Relaxed structures from a DFT study of an adlayer of atomic O on Rh(100)

They can include metastable forms and reference structures, such as a clean host or a free molecule. Learned potentials proposed many of the starting structures, and made any amorphous part.

A slab (O9Rh80), relaxed in rev-vdW-DF2 with the first 48 atoms held:
89
Lattice="10.7803 0 0 0 10.7803 0 0 0 22.5" pbc="T T F"
Rh 0 0 6
Rh 2.695 0 6
Rh 5.39 0 6
Rh 8.085 0 6
Rh 0 2.695 6
Rh 2.695 2.695 6
Rh 5.39 2.695 6
Rh 8.085 2.695 6
Rh 0 5.39 6
Rh 2.695 5.39 6
Rh 5.39 5.39 6
Rh 8.085 5.39 6
Rh 0 8.085 6
Rh 2.695 8.085 6
Rh 5.39 8.085 6
Rh 8.085 8.085 6
Rh 1.347 1.347 7.906
Rh 4.043 1.347 7.906
Rh 6.738 1.347 7.906
Rh 9.433 1.347 7.906
Rh 1.347 4.043 7.906
Rh 4.043 4.043 7.906
Rh 6.738 4.043 7.906
Rh 9.433 4.043 7.906
Rh 1.347 6.738 7.906
Rh 4.043 6.738 7.906
Rh 6.738 6.738 7.906
Rh 9.433 6.738 7.906
Rh 1.347 9.433 7.906
Rh 4.043 9.433 7.906
Rh 6.738 9.433 7.906
Rh 9.433 9.433 7.906
Rh 0 0 9.811
Rh 2.695 0 9.811
Rh 5.39 0 9.811
Rh 8.085 0 9.811
Rh 0 2.695 9.811
Rh 2.695 2.695 9.811
Rh 5.39 2.695 9.811
Rh 8.085 2.695 9.811
Rh 0 5.39 9.811
Rh 2.695 5.39 9.811
Rh 5.39 5.39 9.811
Rh 8.085 5.39 9.811
Rh 0 8.085 9.811
Rh 2.695 8.085 9.811
Rh 5.39 8.085 9.811
Rh 8.085 8.085 9.811
Rh 1.359 1.34 11.728
Rh 6.726 1.341 11.728
Rh 4.043 1.363 11.707
Rh 9.433 1.358 11.707
Rh 1.343 4.06 11.713
Rh 4.043 4.066 11.71
Rh 6.743 4.06 11.713
Rh 9.433 4.06 11.718
Rh 1.343 6.72 11.714
Rh 4.042 6.715 11.709
Rh 6.743 6.719 11.715
Rh 9.433 6.72 11.719
Rh 1.359 9.44 11.728
Rh 4.043 9.417 11.706
Rh 6.726 9.439 11.728
Rh 9.433 9.423 11.708
Rh 8.088 0 13.519
Rh 10.777 0 13.519
Rh 2.637 0 13.632
Rh 5.449 0 13.632
Rh 2.695 2.681 13.628
Rh 5.391 2.68 13.628
Rh 2.694 8.099 13.628
Rh 5.392 8.099 13.628
Rh 8.09 2.63 13.652
Rh 10.776 2.63 13.652
Rh 8.089 8.151 13.652
Rh 10.776 8.151 13.653
Rh 1.338 5.39 14.019
Rh 4.043 5.391 14.015
Rh 6.749 5.388 14.019
Rh 9.433 5.389 14.02
O 9.433 7.188 14.749
O 1.339 3.594 14.751
O 4.043 3.605 14.761
O 6.747 3.593 14.753
O 9.433 3.593 14.751
O 1.338 7.185 14.752
O 4.043 7.177 14.762
O 6.748 7.184 14.751
O 4.043 0 14.894

A slab (O9Rh80), relaxed in rev-vdW-DF2 with the first 48 atoms held:
89
Lattice="10.7803 0 0 0 10.7803 0 0 0 22.5" pbc="T T F"
Rh 0 0 6
Rh 2.695 0 6
Rh 5.39 0 6
Rh 8.085 0 6
Rh 0 2.695 6
Rh 2.695 2.695 6
Rh 5.39 2.695 6
Rh 8.085 2.695 6
Rh 0 5.39 6
Rh 2.695 5.39 6
Rh 5.39 5.39 6
Rh 8.085 5.39 6
Rh 0 8.085 6
Rh 2.695 8.085 6
Rh 5.39 8.085 6
Rh 8.085 8.085 6
Rh 1.347 1.347 7.906
Rh 4.043 1.347 7.906
Rh 6.738 1.347 7.906
Rh 9.433 1.347 7.906
Rh 1.347 4.043 7.906
Rh 4.043 4.043 7.906
Rh 6.738 4.043 7.906
Rh 9.433 4.043 7.906
Rh 1.347 6.738 7.906
Rh 4.043 6.738 7.906
Rh 6.738 6.738 7.906
Rh 9.433 6.738 7.906
Rh 1.347 9.433 7.906
Rh 4.043 9.433 7.906
Rh 6.738 9.433 7.906
Rh 9.433 9.433 7.906
Rh 0 0 9.811
Rh 2.695 0 9.811
Rh 5.39 0 9.811
Rh 8.085 0 9.811
Rh 0 2.695 9.811
Rh 2.695 2.695 9.811
Rh 5.39 2.695 9.811
Rh 8.085 2.695 9.811
Rh 0 5.39 9.811
Rh 2.695 5.39 9.811
Rh 5.39 5.39 9.811
Rh 8.085 5.39 9.811
Rh 0 8.085 9.811
Rh 2.695 8.085 9.811
Rh 5.39 8.085 9.811
Rh 8.085 8.085 9.811
Rh 1.347 1.327 11.714
Rh 6.737 1.331 11.714
Rh 4.039 1.367 11.75
Rh 9.436 1.368 11.75
Rh 1.347 4.059 11.715
Rh 6.738 4.059 11.708
Rh 1.348 6.762 11.716
Rh 4.042 6.752 11.714
Rh 6.738 6.768 11.699
Rh 9.434 6.753 11.712
Rh 1.347 9.413 11.71
Rh 4.033 9.407 11.696
Rh 6.737 9.438 11.65
Rh 9.441 9.407 11.697
Rh 4.045 4.02 11.761
Rh 9.431 4.021 11.76
Rh 2.749 2.688 13.64
Rh 5.349 2.682 13.638
Rh 8.126 2.684 13.638
Rh 10.726 2.688 13.639
Rh 0.002 5.39 13.633
Rh 2.692 5.39 13.632
Rh 5.409 5.404 13.637
Rh 8.068 5.406 13.637
Rh 5.447 10.701 13.569
Rh 8.025 10.704 13.569
Rh 2.707 10.77 13.64
Rh 10.766 10.769 13.64
Rh 6.739 8.227 13.876
Rh 1.349 8.115 14.035
Rh 4.064 8.1 14.037
Rh 9.414 8.098 14.038
O 6.739 6.446 14.705
O 1.347 6.327 14.765
O 4.047 6.307 14.76
O 9.43 6.305 14.765
O 1.346 9.89 14.803
O 4.134 9.909 14.782
O 9.338 9.908 14.779
O 6.738 2.624 14.914
O 1.347 2.716 14.907

A slab (O9Rh80), relaxed in rev-vdW-DF2 with the first 48 atoms held:
89
Lattice="10.7803 0 0 0 10.7803 0 0 0 22.5" pbc="T T F"
Rh 0 0 6
Rh 2.695 0 6
Rh 5.39 0 6
Rh 8.085 0 6
Rh 0 2.695 6
Rh 2.695 2.695 6
Rh 5.39 2.695 6
Rh 8.085 2.695 6
Rh 0 5.39 6
Rh 2.695 5.39 6
Rh 5.39 5.39 6
Rh 8.085 5.39 6
Rh 0 8.085 6
Rh 2.695 8.085 6
Rh 5.39 8.085 6
Rh 8.085 8.085 6
Rh 1.347 1.347 7.906
Rh 4.043 1.347 7.906
Rh 6.738 1.347 7.906
Rh 9.433 1.347 7.906
Rh 1.347 4.043 7.906
Rh 4.043 4.043 7.906
Rh 6.738 4.043 7.906
Rh 9.433 4.043 7.906
Rh 1.347 6.738 7.906
Rh 4.043 6.738 7.906
Rh 6.738 6.738 7.906
Rh 9.433 6.738 7.906
Rh 1.347 9.433 7.906
Rh 4.043 9.433 7.906
Rh 6.738 9.433 7.906
Rh 9.433 9.433 7.906
Rh 0 0 9.811
Rh 2.695 0 9.811
Rh 5.39 0 9.811
Rh 8.085 0 9.811
Rh 0 2.695 9.811
Rh 2.695 2.695 9.811
Rh 5.39 2.695 9.811
Rh 8.085 2.695 9.811
Rh 0 5.39 9.811
Rh 2.695 5.39 9.811
Rh 5.39 5.39 9.811
Rh 8.085 5.39 9.811
Rh 0 8.085 9.811
Rh 2.695 8.085 9.811
Rh 5.39 8.085 9.811
Rh 8.085 8.085 9.811
Rh 6.757 4.042 11.648
Rh 4.066 1.347 11.713
Rh 6.708 1.341 11.699
Rh 9.415 1.342 11.707
Rh 1.366 1.35 11.715
Rh 4.064 4.042 11.7
Rh 9.462 4.042 11.748
Rh 1.366 6.734 11.716
Rh 4.067 6.737 11.713
Rh 6.708 6.744 11.699
Rh 9.415 6.743 11.706
Rh 4.06 9.432 11.715
Rh 6.724 9.433 11.708
Rh 1.324 4.042 11.755
Rh 1.324 9.432 11.756
Rh 9.45 9.433 11.755
Rh 2.694 0.007 13.63
Rh 8.069 0.016 13.634
Rh 2.713 2.709 13.637
Rh 8.024 2.756 13.572
Rh 10.77 2.751 13.642
Rh 8.023 5.329 13.572
Rh 10.77 5.334 13.641
Rh 2.714 5.375 13.637
Rh 2.694 8.079 13.63
Rh 8.07 8.07 13.634
Rh 10.77 8.13 13.636
Rh 10.77 10.735 13.637
Rh 5.562 4.041 13.881
Rh 5.403 1.366 14.031
Rh 5.405 6.718 14.032
Rh 5.422 9.431 14.038
O 3.769 4.041 14.679
O 3.618 1.352 14.772
O 7.208 1.448 14.779
O 7.21 6.638 14.78
O 3.619 6.732 14.769
O 3.625 9.432 14.75
O 7.204 9.433 14.796
O 10.763 1.353 14.909
O 10.767 6.731 14.91

A slab (O12Rh80), relaxed in rev-vdW-DF2 with the first 48 atoms held:
92
Lattice="10.7803 0 0 0 10.7803 0 0 0 22.5" pbc="T T F"
Rh 0 0 6
Rh 2.695 0 6
Rh 5.39 0 6
Rh 8.085 0 6
Rh 0 2.695 6
Rh 2.695 2.695 6
Rh 5.39 2.695 6
Rh 8.085 2.695 6
Rh 0 5.39 6
Rh 2.695 5.39 6
Rh 5.39 5.39 6
Rh 8.085 5.39 6
Rh 0 8.085 6
Rh 2.695 8.085 6
Rh 5.39 8.085 6
Rh 8.085 8.085 6
Rh 1.347 1.347 7.906
Rh 4.043 1.347 7.906
Rh 6.738 1.347 7.906
Rh 9.433 1.347 7.906
Rh 1.347 4.043 7.906
Rh 4.043 4.043 7.906
Rh 6.738 4.043 7.906
Rh 9.433 4.043 7.906
Rh 1.347 6.738 7.906
Rh 4.043 6.738 7.906
Rh 6.738 6.738 7.906
Rh 9.433 6.738 7.906
Rh 1.347 9.433 7.906
Rh 4.043 9.433 7.906
Rh 6.738 9.433 7.906
Rh 9.433 9.433 7.906
Rh 0 0 9.811
Rh 2.695 0 9.811
Rh 5.39 0 9.811
Rh 8.085 0 9.811
Rh 0 2.695 9.811
Rh 2.695 2.695 9.811
Rh 5.39 2.695 9.811
Rh 8.085 2.695 9.811
Rh 0 5.39 9.811
Rh 2.695 5.39 9.811
Rh 5.39 5.39 9.811
Rh 8.085 5.39 9.811
Rh 0 8.085 9.811
Rh 2.695 8.085 9.811
Rh 5.39 8.085 9.811
Rh 8.085 8.085 9.811
Rh 1.34 1.349 11.715
Rh 4.048 1.337 11.741
Rh 6.735 1.341 11.745
Rh 9.441 1.348 11.723
Rh 1.354 4.021 11.738
Rh 4.041 4.033 11.718
Rh 6.744 4.036 11.718
Rh 9.435 4.023 11.733
Rh 9.434 6.748 11.692
Rh 1.347 6.75 11.695
Rh 4.044 6.77 11.699
Rh 6.74 6.772 11.697
Rh 1.343 9.403 11.691
Rh 4.068 9.434 11.683
Rh 6.707 9.435 11.697
Rh 9.419 9.408 11.707
Rh 2.675 10.732 13.534
Rh 0.005 5.39 13.613
Rh 2.704 5.402 13.611
Rh 5.391 5.41 13.604
Rh 8.082 5.392 13.613
Rh 8.058 10.748 13.592
Rh 10.778 10.762 13.609
Rh 0.019 2.687 13.714
Rh 2.748 2.656 13.675
Rh 8.077 2.68 13.68
Rh 5.396 2.867 13.664
Rh 1.37 8.076 14.027
Rh 6.747 8.133 13.986
Rh 9.453 8.062 14.019
Rh 4.078 8.163 13.96
Rh 5.493 0.55 14.717
O 6.732 6.341 14.723
O 4.057 6.372 14.705
O 9.432 9.847 14.742
O 4.101 9.952 14.694
O 1.357 6.291 14.764
O 9.434 6.278 14.769
O 1.357 9.857 14.759
O 6.773 9.866 14.836
O 4.176 2.066 15.001
O 6.668 2.174 15.023
O 1.42 2.664 15.015
O 9.411 2.668 15.021

A slab (O12Rh80), relaxed in rev-vdW-DF2 with the first 48 atoms held:
92
Lattice="10.7803 0 0 0 10.7803 0 0 0 22.5" pbc="T T F"
Rh 0 0 6
Rh 2.695 0 6
Rh 5.39 0 6
Rh 8.085 0 6
Rh 0 2.695 6
Rh 2.695 2.695 6
Rh 5.39 2.695 6
Rh 8.085 2.695 6
Rh 0 5.39 6
Rh 2.695 5.39 6
Rh 5.39 5.39 6
Rh 8.085 5.39 6
Rh 0 8.085 6
Rh 2.695 8.085 6
Rh 5.39 8.085 6
Rh 8.085 8.085 6
Rh 1.347 1.347 7.906
Rh 4.043 1.347 7.906
Rh 6.738 1.347 7.906
Rh 9.433 1.347 7.906
Rh 1.347 4.043 7.906
Rh 4.043 4.043 7.906
Rh 6.738 4.043 7.906
Rh 9.433 4.043 7.906
Rh 1.347 6.738 7.906
Rh 4.043 6.738 7.906
Rh 6.738 6.738 7.906
Rh 9.433 6.738 7.906
Rh 1.347 9.433 7.906
Rh 4.043 9.433 7.906
Rh 6.738 9.433 7.906
Rh 9.433 9.433 7.906
Rh 0 0 9.811
Rh 2.695 0 9.811
Rh 5.39 0 9.811
Rh 8.085 0 9.811
Rh 0 2.695 9.811
Rh 2.695 2.695 9.811
Rh 5.39 2.695 9.811
Rh 8.085 2.695 9.811
Rh 0 5.39 9.811
Rh 2.695 5.39 9.811
Rh 5.39 5.39 9.811
Rh 8.085 5.39 9.811
Rh 0 8.085 9.811
Rh 2.695 8.085 9.811
Rh 5.39 8.085 9.811
Rh 8.085 8.085 9.811
Rh 1.327 1.348 11.731
Rh 4.059 1.347 11.699
Rh 6.72 1.348 11.699
Rh 9.452 1.348 11.731
Rh 1.328 4.043 11.731
Rh 4.059 4.042 11.699
Rh 6.72 4.043 11.699
Rh 9.452 4.043 11.731
Rh 1.329 6.738 11.731
Rh 4.059 6.737 11.699
Rh 6.72 6.738 11.699
Rh 9.452 6.738 11.731
Rh 1.328 9.433 11.731
Rh 4.059 9.433 11.699
Rh 6.72 9.433 11.699
Rh 9.452 9.433 11.731
Rh 2.7 0.001 13.607
Rh 8.079 0 13.608
Rh 2.7 2.694 13.608
Rh 8.079 2.695 13.607
Rh 2.7 5.39 13.608
Rh 8.08 5.39 13.607
Rh 2.701 8.085 13.608
Rh 8.08 8.085 13.608
Rh -0.001 0 13.709
Rh -0.001 2.696 13.708
Rh 0 5.391 13.709
Rh 0 8.085 13.709
Rh 5.389 1.348 14.024
Rh 5.388 4.044 14.024
Rh 5.39 6.739 14.025
Rh 5.388 9.434 14.024
O 3.601 1.348 14.756
O 7.178 1.348 14.755
O 3.599 4.042 14.757
O 7.177 4.043 14.755
O 3.601 6.738 14.756
O 7.178 6.738 14.756
O 3.599 9.434 14.757
O 7.177 9.433 14.755
O 10.776 1.349 15.052
O -0.001 4.043 15.052
O 10.779 6.739 15.053
O -0.001 9.433 15.053

A slab (O12Rh80), relaxed in rev-vdW-DF2 with the first 48 atoms held:
92
Lattice="10.7803 0 0 0 10.7803 0 0 0 22.5" pbc="T T F"
Rh 0 0 6
Rh 2.695 0 6
Rh 5.39 0 6
Rh 8.085 0 6
Rh 0 2.695 6
Rh 2.695 2.695 6
Rh 5.39 2.695 6
Rh 8.085 2.695 6
Rh 0 5.39 6
Rh 2.695 5.39 6
Rh 5.39 5.39 6
Rh 8.085 5.39 6
Rh 0 8.085 6
Rh 2.695 8.085 6
Rh 5.39 8.085 6
Rh 8.085 8.085 6
Rh 1.347 1.347 7.906
Rh 4.043 1.347 7.906
Rh 6.738 1.347 7.906
Rh 9.433 1.347 7.906
Rh 1.347 4.043 7.906
Rh 4.043 4.043 7.906
Rh 6.738 4.043 7.906
Rh 9.433 4.043 7.906
Rh 1.347 6.738 7.906
Rh 4.043 6.738 7.906
Rh 6.738 6.738 7.906
Rh 9.433 6.738 7.906
Rh 1.347 9.433 7.906
Rh 4.043 9.433 7.906
Rh 6.738 9.433 7.906
Rh 9.433 9.433 7.906
Rh 0 0 9.811
Rh 2.695 0 9.811
Rh 5.39 0 9.811
Rh 8.085 0 9.811
Rh 0 2.695 9.811
Rh 2.695 2.695 9.811
Rh 5.39 2.695 9.811
Rh 8.085 2.695 9.811
Rh 0 5.39 9.811
Rh 2.695 5.39 9.811
Rh 5.39 5.39 9.811
Rh 8.085 5.39 9.811
Rh 0 8.085 9.811
Rh 2.695 8.085 9.811
Rh 5.39 8.085 9.811
Rh 8.085 8.085 9.811
Rh 4.07 1.332 11.707
Rh 6.734 1.293 11.73
Rh 1.336 1.376 11.72
Rh 9.434 1.359 11.702
Rh 4.071 4.024 11.683
Rh 6.732 4.026 11.719
Rh 1.345 4.057 11.727
Rh 9.46 4.056 11.721
Rh 4.08 6.741 11.721
Rh 6.741 6.681 11.711
Rh 1.345 6.767 11.689
Rh 9.438 6.752 11.708
Rh 4.016 9.399 11.712
Rh 6.684 9.411 11.723
Rh 1.323 9.471 11.721
Rh 9.425 9.451 11.695
Rh 8.069 2.59 13.596
Rh 2.686 2.666 13.62
Rh 2.755 5.32 13.59
Rh 8.03 7.985 13.588
Rh 2.676 10.771 13.626
Rh 0.1 0.174 13.702
Rh 10.726 2.947 13.734
Rh 8.25 5.254 13.733
Rh 0.204 5.638 13.712
Rh 2.559 7.975 13.721
Rh 10.591 8.279 13.675
Rh 8.162 10.652 13.687
Rh 5.403 1.265 14.032
Rh 5.39 3.973 14.023
Rh 5.465 6.66 14.036
Rh 5.266 9.348 14.028
O 3.692 6.663 14.731
O 7.044 9.336 14.7
O 3.617 1.315 14.759
O 7.184 1.255 14.766
O 7.146 3.936 14.752
O 3.61 3.989 14.769
O 9.904 4.478 14.836
O 7.243 6.641 14.79
O 0.932 7.175 14.827
O 3.489 9.388 14.785
O 9.797 9.742 14.797
O 0.082 1.565 15.018

A slab (O12Rh80), relaxed in rev-vdW-DF2 with the first 48 atoms held:
92
Lattice="10.7803 0 0 0 10.7803 0 0 0 22.5" pbc="T T F"
Rh 0 0 6
Rh 2.695 0 6
Rh 5.39 0 6
Rh 8.085 0 6
Rh 0 2.695 6
Rh 2.695 2.695 6
Rh 5.39 2.695 6
Rh 8.085 2.695 6
Rh 0 5.39 6
Rh 2.695 5.39 6
Rh 5.39 5.39 6
Rh 8.085 5.39 6
Rh 0 8.085 6
Rh 2.695 8.085 6
Rh 5.39 8.085 6
Rh 8.085 8.085 6
Rh 1.347 1.347 7.906
Rh 4.043 1.347 7.906
Rh 6.738 1.347 7.906
Rh 9.433 1.347 7.906
Rh 1.347 4.043 7.906
Rh 4.043 4.043 7.906
Rh 6.738 4.043 7.906
Rh 9.433 4.043 7.906
Rh 1.347 6.738 7.906
Rh 4.043 6.738 7.906
Rh 6.738 6.738 7.906
Rh 9.433 6.738 7.906
Rh 1.347 9.433 7.906
Rh 4.043 9.433 7.906
Rh 6.738 9.433 7.906
Rh 9.433 9.433 7.906
Rh 0 0 9.811
Rh 2.695 0 9.811
Rh 5.39 0 9.811
Rh 8.085 0 9.811
Rh 0 2.695 9.811
Rh 2.695 2.695 9.811
Rh 5.39 2.695 9.811
Rh 8.085 2.695 9.811
Rh 0 5.39 9.811
Rh 2.695 5.39 9.811
Rh 5.39 5.39 9.811
Rh 8.085 5.39 9.811
Rh 0 8.085 9.811
Rh 2.695 8.085 9.811
Rh 5.39 8.085 9.811
Rh 8.085 8.085 9.811
Rh 1.328 1.347 11.732
Rh 4.06 1.348 11.699
Rh 6.721 1.348 11.699
Rh 9.452 1.348 11.731
Rh 1.328 4.043 11.731
Rh 4.06 4.043 11.699
Rh 6.721 4.043 11.699
Rh 9.452 4.043 11.732
Rh 1.328 6.738 11.732
Rh 4.059 6.738 11.699
Rh 6.721 6.738 11.699
Rh 9.452 6.737 11.731
Rh 1.328 9.433 11.732
Rh 4.059 9.433 11.699
Rh 6.721 9.433 11.699
Rh 9.452 9.433 11.731
Rh 2.701 -0.001 13.608
Rh 8.08 0 13.608
Rh 2.701 2.695 13.608
Rh 8.08 2.695 13.609
Rh 2.701 5.39 13.608
Rh 8.08 5.39 13.609
Rh 2.702 8.086 13.609
Rh 8.08 8.085 13.608
Rh 0.001 0 13.71
Rh 0.001 2.695 13.71
Rh 0.001 5.39 13.71
Rh 0.001 8.085 13.71
Rh 5.39 1.348 14.025
Rh 5.39 4.043 14.025
Rh 5.389 6.738 14.025
Rh 5.39 9.433 14.024
O 3.601 1.347 14.757
O 7.178 1.347 14.756
O 3.602 4.043 14.756
O 7.179 4.043 14.756
O 3.601 6.738 14.757
O 7.178 6.738 14.756
O 3.601 9.433 14.758
O 7.178 9.433 14.755
O 0.003 1.347 15.054
O 0.001 4.043 15.053
O 0.002 6.738 15.053
O 0 9.433 15.054

A slab (O16Rh80), relaxed in rev-vdW-DF2 with the first 48 atoms held:
96
Lattice="10.7803 0 0 0 10.7803 0 0 0 22.5" pbc="T T F"
Rh 0 0 6
Rh 2.695 0 6
Rh 5.39 0 6
Rh 8.085 0 6
Rh 0 2.695 6
Rh 2.695 2.695 6
Rh 5.39 2.695 6
Rh 8.085 2.695 6
Rh 0 5.39 6
Rh 2.695 5.39 6
Rh 5.39 5.39 6
Rh 8.085 5.39 6
Rh 0 8.085 6
Rh 2.695 8.085 6
Rh 5.39 8.085 6
Rh 8.085 8.085 6
Rh 1.347 1.347 7.906
Rh 4.043 1.347 7.906
Rh 6.738 1.347 7.906
Rh 9.433 1.347 7.906
Rh 1.347 4.043 7.906
Rh 4.043 4.043 7.906
Rh 6.738 4.043 7.906
Rh 9.433 4.043 7.906
Rh 1.347 6.738 7.906
Rh 4.043 6.738 7.906
Rh 6.738 6.738 7.906
Rh 9.433 6.738 7.906
Rh 1.347 9.433 7.906
Rh 4.043 9.433 7.906
Rh 6.738 9.433 7.906
Rh 9.433 9.433 7.906
Rh 0 0 9.811
Rh 2.695 0 9.811
Rh 5.39 0 9.811
Rh 8.085 0 9.811
Rh 0 2.695 9.811
Rh 2.695 2.695 9.811
Rh 5.39 2.695 9.811
Rh 8.085 2.695 9.811
Rh 0 5.39 9.811
Rh 2.695 5.39 9.811
Rh 5.39 5.39 9.811
Rh 8.085 5.39 9.811
Rh 0 8.085 9.811
Rh 2.695 8.085 9.811
Rh 5.39 8.085 9.811
Rh 8.085 8.085 9.811
Rh 1.321 1.345 11.648
Rh 9.445 1.34 11.632
Rh 9.482 6.747 11.646
Rh 1.315 9.425 11.635
Rh 9.448 9.431 11.641
Rh 1.343 4.042 11.723
Rh 4.03 4.022 11.691
Rh 9.489 4.021 11.652
Rh 1.332 6.707 11.704
Rh 4.013 6.742 11.656
Rh 6.745 6.808 11.718
Rh 4.057 1.337 11.811
Rh 6.716 1.345 11.798
Rh 6.736 4.037 11.768
Rh 4.048 9.431 11.803
Rh 6.721 9.449 11.806
O 6.342 5.195 13.451
Rh 8.236 2.636 13.643
Rh 8.335 5.409 13.615
Rh 8.233 8.092 13.636
Rh 2.465 10.751 13.624
Rh 8.255 10.764 13.645
Rh 2.542 2.626 13.686
Rh 2.83 5.353 13.691
Rh 2.5 8.104 13.652
Rh 10.721 1.266 13.928
Rh 10.74 9.317 13.937
Rh 10.762 3.963 14.037
Rh 10.775 6.636 14.03
Rh 5.166 6.759 13.996
Rh 5.093 3.856 14.25
Rh 5.353 1.346 14.286
Rh 5.406 9.305 14.282
O 4.112 10.693 14.719
O 6.612 2.773 14.818
O 1.708 4.046 14.783
O 9.028 4.015 14.842
O 1.727 6.666 14.776
O 6.626 7.836 14.798
O 6.635 10.733 14.789
O 1.609 1.307 14.862
O 9.06 1.315 14.911
O 9.066 6.73 14.859
O 4.061 8.049 14.901
O 1.631 9.403 14.879
O 9.069 9.409 14.895
O 3.992 2.52 15.088
O 4.318 5.392 15.127

A slab (O16Rh80), relaxed in rev-vdW-DF2 with the first 48 atoms held:
96
Lattice="10.7803 0 0 0 10.7803 0 0 0 22.5" pbc="T T F"
Rh 0 0 6
Rh 2.695 0 6
Rh 5.39 0 6
Rh 8.085 0 6
Rh 0 2.695 6
Rh 2.695 2.695 6
Rh 5.39 2.695 6
Rh 8.085 2.695 6
Rh 0 5.39 6
Rh 2.695 5.39 6
Rh 5.39 5.39 6
Rh 8.085 5.39 6
Rh 0 8.085 6
Rh 2.695 8.085 6
Rh 5.39 8.085 6
Rh 8.085 8.085 6
Rh 1.347 1.347 7.906
Rh 4.043 1.347 7.906
Rh 6.738 1.347 7.906
Rh 9.433 1.347 7.906
Rh 1.347 4.043 7.906
Rh 4.043 4.043 7.906
Rh 6.738 4.043 7.906
Rh 9.433 4.043 7.906
Rh 1.347 6.738 7.906
Rh 4.043 6.738 7.906
Rh 6.738 6.738 7.906
Rh 9.433 6.738 7.906
Rh 1.347 9.433 7.906
Rh 4.043 9.433 7.906
Rh 6.738 9.433 7.906
Rh 9.433 9.433 7.906
Rh 0 0 9.811
Rh 2.695 0 9.811
Rh 5.39 0 9.811
Rh 8.085 0 9.811
Rh 0 2.695 9.811
Rh 2.695 2.695 9.811
Rh 5.39 2.695 9.811
Rh 8.085 2.695 9.811
Rh 0 5.39 9.811
Rh 2.695 5.39 9.811
Rh 5.39 5.39 9.811
Rh 8.085 5.39 9.811
Rh 0 8.085 9.811
Rh 2.695 8.085 9.811
Rh 5.39 8.085 9.811
Rh 8.085 8.085 9.811
Rh 1.239 6.742 11.648
Rh 4.117 1.35 11.712
Rh 6.773 1.337 11.687
Rh 9.454 1.337 11.715
Rh 1.303 1.359 11.716
Rh 4.053 4.028 11.717
Rh 9.411 4.047 11.694
Rh 1.398 4.058 11.718
Rh 4.157 6.727 11.664
Rh 9.405 6.735 11.672
Rh 1.33 9.438 11.716
Rh 4.052 9.439 11.729
Rh 6.753 9.421 11.701
Rh 6.733 4.044 11.756
Rh 6.744 6.714 11.753
Rh 9.425 9.443 11.758
O 2.703 6.834 12.97
O 2.617 1.313 13.309
Rh 8.241 2.597 13.623
Rh 0.003 2.904 13.58
Rh 8.108 7.984 13.631
Rh 5.158 5.407 13.665
Rh 0.026 8.024 13.662
Rh 5.398 8.298 13.73
Rh 9.953 5.457 13.806
Rh 5.64 2.644 13.89
Rh 6.823 0.053 13.958
Rh 1.741 5.41 14.04
Rh 2.742 8.524 13.997
Rh 4.178 0.146 14.116
Rh 9.462 0.055 14.074
Rh 3.027 3.183 14.084
Rh 1.291 10.724 14.17
O 0.035 1.333 14.763
O 8.742 4.211 14.78
O 3.501 4.94 14.78
Rh 7.353 5.641 14.825
O 8.126 9.635 14.776
O 1.243 3.701 14.922
O 1.406 7.307 14.923
O 10.716 9.554 14.949
O 7.058 1.756 14.976
O 5.693 6.811 14.998
O 8.926 6.769 15.032
O 5.497 9.833 15.008
O 4.237 1.952 15.107
O 5.969 4.256 15.072
O 2.788 10.015 15.228

A slab (O16Rh80), relaxed in rev-vdW-DF2 with the first 48 atoms held:
96
Lattice="10.7803 0 0 0 10.7803 0 0 0 22.5" pbc="T T F"
Rh 0 0 6
Rh 2.695 0 6
Rh 5.39 0 6
Rh 8.085 0 6
Rh 0 2.695 6
Rh 2.695 2.695 6
Rh 5.39 2.695 6
Rh 8.085 2.695 6
Rh 0 5.39 6
Rh 2.695 5.39 6
Rh 5.39 5.39 6
Rh 8.085 5.39 6
Rh 0 8.085 6
Rh 2.695 8.085 6
Rh 5.39 8.085 6
Rh 8.085 8.085 6
Rh 1.347 1.347 7.906
Rh 4.043 1.347 7.906
Rh 6.738 1.347 7.906
Rh 9.433 1.347 7.906
Rh 1.347 4.043 7.906
Rh 4.043 4.043 7.906
Rh 6.738 4.043 7.906
Rh 9.433 4.043 7.906
Rh 1.347 6.738 7.906
Rh 4.043 6.738 7.906
Rh 6.738 6.738 7.906
Rh 9.433 6.738 7.906
Rh 1.347 9.433 7.906
Rh 4.043 9.433 7.906
Rh 6.738 9.433 7.906
Rh 9.433 9.433 7.906
Rh 0 0 9.811
Rh 2.695 0 9.811
Rh 5.39 0 9.811
Rh 8.085 0 9.811
Rh 0 2.695 9.811
Rh 2.695 2.695 9.811
Rh 5.39 2.695 9.811
Rh 8.085 2.695 9.811
Rh 0 5.39 9.811
Rh 2.695 5.39 9.811
Rh 5.39 5.39 9.811
Rh 8.085 5.39 9.811
Rh 0 8.085 9.811
Rh 2.695 8.085 9.811
Rh 5.39 8.085 9.811
Rh 8.085 8.085 9.811
Rh 4.106 1.344 11.691
Rh 6.775 1.349 11.668
Rh 9.465 1.317 11.748
Rh 1.311 1.368 11.718
Rh 4.042 4.032 11.699
Rh 9.413 4.043 11.702
Rh 1.386 4.069 11.733
Rh 6.75 4.054 11.749
Rh 4.165 6.725 11.669
Rh 6.752 6.717 11.734
Rh 9.406 6.743 11.663
Rh 1.242 6.751 11.657
Rh 1.337 9.443 11.698
Rh 4.056 9.436 11.734
Rh 6.751 9.442 11.757
Rh 9.428 9.451 11.777
O 2.713 6.861 12.973
O 2.589 1.294 13.331
Rh 8.179 2.623 13.612
Rh 0.004 2.882 13.589
Rh 5.194 5.345 13.645
Rh 8.115 7.982 13.596
Rh 0.012 8.063 13.648
Rh 5.54 2.606 13.655
Rh 5.406 8.229 13.733
Rh 9.992 5.478 13.795
Rh 6.821 0.17 13.975
Rh 1.771 5.437 14.046
Rh 2.745 8.55 14.014
Rh 4.171 0.122 14.085
Rh 3.013 3.169 14.11
Rh 1.242 10.735 14.117
Rh 9.438 0.204 14.515
O 8.067 9.586 14.717
O 8.815 4.206 14.77
O 3.539 4.922 14.774
Rh 7.386 5.583 14.803
O 0.172 1.414 14.908
O 1.238 3.748 14.909
O 1.403 7.328 14.908
O 5.524 9.826 14.934
O 4.319 1.945 15.045
O 6.081 4.109 14.977
O 5.726 6.74 14.99
O 8.92 6.762 15.012
O 10.708 9.566 14.981
O 7.959 1.371 15.162
O 2.752 10.052 15.222
